Calculated properties

CsBeAlTe2Se (No. 20) by r2SCAN+rVV10 -> calculated minimum direct band gap 2.75 eV